Computed values

monoclinic YScIn2N4 (space group C2); RPBE (remark: doubtful: it includes the strain energy of another functional's geometry); relative energy vs. the Pmm2 ordering with 46% heteroatomic pairs 7.966 meV/atom